Calculations on Al substituting for In (AlIn) in Ti2InN (space group R-3m) (1/7 substitution) with HSE06 yield a substitution energy of -0.27 eV.
Calculations on Sn substituting for Ga (SnGa) in AuAg4Ga (space group Amm2) (1/6 substitution) with optB88-vdW (remark: doubtful: it includes the strain energy of another functional's geometry) yield a substitution energy of 0.20 eV.